Simulation summary

- Zr2In3 (P4/m): DFT-r2SCAN shear modulus G 54 GPa, Young's modulus E 136 GPa